First-principles data

| Crystal | Symmetry | Case | Functional | Remark | Result |
|---|---|---|---|---|---|
| diamond cubic silicon | - | substitutional gold adjacent to an interstitial vanadium atom, N↑ − N↓ equivalent to 2 μB at q = +2 and 1 μB at q = +1 | HSE06 | may be a broken-symmetry spin state; such values missed their lab check | emission width at 0 K (electron capture at charge +2) 0.11 eV |
| monoclinic HfO2 | P21/c | Sc on Hf's site next to a vacancy of O, on the O site with 3 Hf neighbours at a mean 2.08 Å, net spin 1 μB at charge 0 and 0 μB at charge -1, in a metastable form at charge -1 | HISS | the host also self-traps holes; such values missed their lab check | emission width at 0 K (hole capture at charge -1) 0.51 eV |
| 4H-SiC | P63mc | Si on C's site next to interstitial H, on the quasi-cubic site of C, net spin 0 μB at charge +1 and 1 μB at charge 0, in a metastable form at charge 0 | r²SCAN | one charge is never the lowest (negative U); such values missed their lab check | emission width at 0 K (hole capture at charge 0) 0.56 eV |
| C | Fd-3m | interstitial C next to interstitial H, net spin 0 μB at charge +1 and 1 μB at charge 0 | HISS | such values missed their lab check | emission width at 0 K (electron capture at charge +1) 0.24 eV; emission width at 0 K (hole capture at charge 0) 0.23 eV |